DFT results

With r2SCAN, we obtain for O₁₉Pb₄Ta₆ in I23 a magnetization M of 0.0 Bohr magnetons per atom.
Calculations on half-Heusler RhSbTh with r2SCAN yield a magnetization M of 0.0 Bohr magnetons per atom.
With r2SCAN, we obtain for Ca₂CsMo₂O₁₂Rb₂V in C2/c a magnetization M of 0.0 Bohr magnetons per atom.
With r2SCAN, we obtain for Nb₂SnTa in P-4m2 a magnetization M of 0.0 Bohr magnetons per atom.
With PBEsol, we obtain for Ba2Nd7P6 in R-3m (remark: 4f moments left out) a magnetization M of 0.0 Bohr magnetons per atom.
With HSE06, we obtain for cubic Mg₃N₂ a magnetization M of 0.0 Bohr magnetons per atom.
Calculations on H₂OSr₂ in P-3m1 with HSE06 yield a magnetization M of 0.0 Bohr magnetons per atom.
Calculations on OS₃Si₂ in P-31m with r2SCAN+rVV10 yield a magnetization M of 0.0 Bohr magnetons per atom.